Within PBE, Sc2InAlN4 (Cmmm) (+2% uniaxial strain along [100], other dimensions held) is found to have a calculated band gap Eg of 0.86 eV.
Within PBE, AgPd (P3m1) (+1.2% (11-20) biaxial strain) is found to have an ε⊥ (normal to the (11-20) plane) of -1.061 %.
rock-salt hafnium nitride (under 10 GPa pressure) was studied in PBE (remark: without LO-TO splitting), where its maximum zone-center phonon frequency (no LO-TO splitting) equals 513 cm^-1.
Na3NbO8 (I-42m) was studied in PBEsol, where its average volume per atom equals 12.3 A^3/atom.
ZrHfN2 (P-6m2) (on the lattice of ZrTiN2) was studied in revPBE (remark: doubtful), where its average vF equals 5.208 10⁵ m/s.
CuAu-ordered Ga0.5Al0.5N was studied in PBE, where its lattice parameter a equals 3.168 angstrom, its cell length c equals 4.462 angstrom, its calculated density equals 4.624 g cm⁻³, its mean nearest-neighbour distance equals 1.923 angstrom, its shortest bond length from Ga to its first coordination sphere equals 1.969 angstrom and its distance from Ga to its farthest first-shell neighbor equals 1.969 angstrom.
MgZnSSe (Pmm2) was studied in LDA, where its calculated band gap Eg equals 1.86 eV.
Within PW91, ZrSiO4 (P21) is found to have an electron effective mass of 1.27 m0.
Ni4SiV3 (Pm) was studied in PBEsol, where its formation energy from the elements equals -0.26 eV/atom.
ordered Ge0.1875Si0.8125 (Cm) was studied in PBE, where its lattice parameter a equals 25.62 angstrom, its unit-cell parameter b equals 3.908 angstrom, its cell length c equals 6.764 angstrom, its calculated density equals 2.870 g cm⁻³, its mean nearest-neighbour distance equals 2.380 angstrom and its conventional unit-cell parameter β equals 95.02 °.
TaNbCN (R3m) (+2% biaxial strain in the (10-10) plane, other dimensions held) was studied in PBEsol, where its mean nearest-neighbour distance equals 2.192 angstrom, its shortest bond length from Nb to its first coordination sphere equals 2.180 angstrom and its distance from Nb to its farthest first-shell neighbor equals 2.352 angstrom.
Within LDA, NaTlSe2 (I-4m2) is found to have an average volume per atom of 24.0 A^3/atom.
YGa4AlN6 (P3m1) was studied in PBE, where its harmonic average of the effective mass of holes over crystal directions equals 0.610 m0.
tungsten trioxide (Cmcm) (+3.6% [001] uniaxial strain, lateral dimensions fixed) was studied in PBE, where its electron effective mass equals 0.34 m0. In the lab, unstrained WO3 (P21/c) shows an electron mass of 0.9 m_e (298 K, approximate value).
SnGe2SiO8 (Cmmm) (-1% axial strain in the [100] direction) was studied in HSE06@PBE, where its calculated band gap Eg equals 3.73 eV.
Within HSE06@PBE, ordered Ge0.25Si0.75 (P2/m) (+1% axial strain in the [100] direction) is found to have a calculated band gap Eg of 0.76 eV.